* Sr2ZrTiO6 (P4mm, no. 99): MACE-MPA-0 (machine-learned potential) relative total energy (P4/mmm phase taken as zero) -5.77 meV/atom